Computed values

- Bi3S5 (C2/m, no. 12): r2SCAN+rVV10 formation energy -0.4 eV/atom